1. Mg₅Pd₃ in I4/mcm, #140, (111) slab: r2SCAN+rVV10 surface energy per unit area 1.2 J/m^2
2. Mo₂Ta in I4/mmm, #139, (105) slab: r2SCAN meta-GGA vacuum work function 4.2 eV
3. Ti3GeC2 in P63/mmc: DFT (PBEsol) calculated density 5.54 g/cm³, signed distance to the hull of all other phases (positive above) -9 meV atom⁻¹, total DOS at the Fermi energy 0.33 per eV per atom; vs measured: density 5.6 g/cm³ (312 MAX phase)
4. AgAlSSe in Cc, #9, (111̄) slab: r2SCAN+rVV10 surface energy per unit area 0.6 J/m^2
5. ordered Mg₀.₅Hg₀.₂₅Cd₀.₂₅Se in Pmn2₁, #31: r2SCAN+rVV10 total magnetic moment per atom 0.0 μ_B/atom
6. CrO₆PtSb in P4₂nm, #102: HSE06 hybrid DFT calculated band gap 3.0 eV
7. L21 HfPd₂Sn: r2SCAN meta-GGA calculated band gap 0.0 eV
8. AsIn₃S₃ in Cm, #8: HSE06 hybrid DFT calculated band gap 1.2 eV